Computed values

Ca2LaS3 (space group P-3m1); HSE06 hybrid DFT; elastic constant C33: 111.9 GPa; elastic constant C44: 54.02 GPa; isotropic Poisson ratio (VRH): 0.238; longitudinal wave velocity of the polycrystalline aggregate: 5.817 km/s; isotropic aggregate V_S: 3.412 km/s; Debye temperature derived from elastic moduli: 391.7 K
NbMoAgAl5 (space group Pmm2); r2SCAN meta-GGA; D(E) averaged from about 0.2 eV below to about 0.2 eV above E_F: 0.312 states/eV per atom
NaLi2BrI2 (space group I4/mmm), under 3 GPa; r2SCAN meta-GGA; lattice parameter along the a axis: 4.076 Å; unit-cell parameter c: 17.52 Å; ρ_calc: 4.229 g cm⁻³; mean nearest-neighbour (NN) spacing: 2.814 Å; shortest I–neighbor distance in the first coordination shell: 2.892 Å; distance from I to its farthest first-shell neighbor: 3.042 Å
ZrIrAuZn (space group I-4m2); DFT (PBEsol); lowest zone-center optical phonon frequency (negative if imaginary): 100.1 1/cm
HfPd2P2 (space group P-3m1); HSE06 hybrid DFT; calculated band gap: 0.00 eV
MnCo3Ga4 (space group P4/mmm); LDA (VWN); total magnetic moment per atom: 0.29 μB per atom
ScIr2AgB2 (space group Cmmm); DFT-LDA; D(E) averaged from about 0.2 eV below to about 0.2 eV above E_F: 0.469 states/eV per atom
KNaCa2F2Br4 (space group Amm2); SevenNet-0 (machine-learned potential); bulk elastic modulus: 21 GPa
Sr2Pt2Al (space group Immm); rev-vdW-DF2; formation energy from the elements: -0.87 eV per atom
W8NbMo (space group P-1), (001) plane strained biaxially by -4.5%; DFT (PBEsol); D(E) averaged from about 0.2 eV below to about 0.2 eV above E_F: 0.453 states/eV per atom; strain energy E_s: 118.1 meV per atom; mean biaxial stress (tension positive): -27.49 GPa
Zn2SeTe (space group I-42d); DFT (PBEsol) (remark: doubtful); relative permittivity ε_r (electronic contribution, averaged over directions): 8.370; n_∞ (orientational average): 2.893
RuPtNi2Ge2 (space group P4mm); HSE12s; total magnetic moment per atom: 0.33 μB per atom
InAl3As4 (space group R3m); GW (G0W0@PBEsol); calculated band gap: 1.47 eV
ordered BeSe0.5Te0.5 (space group I-42d); r2SCAN meta-GGA; formation energy from the elements: -0.68 eV per atom
Cu4As (space group I4/m), +2.4% uniaxial strain along [110]; HSE06 hybrid DFT; volume per atom: 13.0 Å^3/atom
BaMg2P2O8 (space group P-3); r2SCAN+D4 (remark: without LO-TO splitting); highest-frequency Γ mode without LO–TO splitting: 1191 1/cm
Mg2YNbO6 (space group R3), keeping the Mg2ScNbO6 lattice; optB86b-vdW; calculated band gap: 3.75 eV
rocksalt CaO (space group Fm-3m), shear strain of +1.8% between the [110] and [001] directions; DFT (PBEsol); calculated band gap: 3.51 eV [experimental value: unstrained CaO (rocksalt, Fm-3m): band gap 6.9 eV]
RbCdIrI4Cl2 (space group C2); DFT (PBEsol); Debye temperature derived from elastic moduli: 88.40 K
L12 ScIr3 (space group Pm-3m); HSE06 hybrid DFT; D(E) averaged from about 0.2 eV below to about 0.2 eV above E_F: 0.774 states/eV per atom; mean Fermi velocity ⟨v_F⟩: 4.838 10⁵ m/s
TiRuAl2 (space group F-43m); DFT (PBEsol); lowest zone-center optical phonon frequency (negative if imaginary): 188.1 1/cm
InGa3As2Sb2 (space group Pm); PET-OMAD-S (machine-learned potential); Debye temperature derived from elastic moduli: 245.4 K
SrIn4 (space group I4/mmm), on the lattice of KIn4; optB88-vdW; D(E) averaged from about 0.2 eV below to about 0.2 eV above E_F: 0.331 states/eV per atom
Sr2Hg2PAs (space group P-6m2); DFT (PBEsol); D(E) averaged from about 0.2 eV below to about 0.2 eV above E_F: 0.450 states/eV per atom; elastic constant C11: 48.15 GPa; elastic constant C12: 88.90 GPa; elastic constant C13: 23.57 GPa; elastic constant C33: 49.82 GPa; elastic constant C44: 25.18 GPa
SrAg2PbCl6 (space group R-3), -1.5% [1-100] uniaxial strain; MN12-SX (remark: doubtful: the k-points may have missed a band edge, or a crossing of bands); calculated band gap: 4.59 eV
PdPtAuCu2 (space group Cm); PET-OMat-S (machine-learned potential); bulk elastic modulus: 162 GPa
Ir2ZnAl (space group Fm-3m); HSE06 hybrid DFT; D(E) averaged from about 0.2 eV below to about 0.2 eV above E_F: 0.180 states/eV per atom; mean Fermi velocity ⟨v_F⟩: 13.20 10⁵ m/s
ZrMo2O8 (space group C2/m); rVV10; lowest zone-center optical phonon frequency (negative if imaginary): 66.31 1/cm
Y3CuZn2 (space group P4/mmm); HISS; calculated band gap: 0.00 eV
Be2Cd2S3Te (space group R3m); r2SCAN meta-GGA; ρ_calc: 4.425 g cm⁻³; mean nearest-neighbour (NN) spacing: 2.345 Å; lattice parameter along the a axis: 3.932 Å; unit-cell parameter c: 39.24 Å; Be-site bond length averaged over the 4 nearest neighbours: 2.352 Å
AgCuIn2S2Te2 (space group C2); MACE-MPA-0 (machine-learned potential); formation energy from the elements: -0.36 eV per atom
CuSbSe (space group Pmn21); WC; D(E) averaged from about 0.2 eV below to about 0.2 eV above E_F: 0.344 states/eV per atom